Calculated properties

hybrid DFT (HSE06) gives trigonal Al3BiAsSb(11-20) (space group P3m1) (8.6 Å film) a calculated bandgap energy of 1.32 eV.

PBE0@PBE predicts that a sheet of alpha-MoO3 (space group Pnma) (1 layer) has a calculated bandgap energy of 3.93 eV. Experimentally, bulk MoO3 (Pnma) has an optical gap of 3.1 eV (commercial sample, approximate, optical absorption edge).

DFT (PBEsol) predicts that the (10-10) surface of wurtzite SiGe (space group P63mc) (10.2 Å film, hydrogen-capped) has a calculated bandgap energy of 0.74 eV. As measured, Si0.5Ge0.5 (alloy, amorphous) has an optical gap of 1.43 eV (film, hydrogenated a-Si,Ge:H, about 50 at.% Ge, magnetron sputtered, Tauc plot).

revPBE predicts that wurtzite boron nitride(10-10) (6.6 Å film) has a calculated bandgap energy of 4.41 eV. In experiments on bulk BN (phase not stated), the band gap is 6.4 eV (300 K, indirect).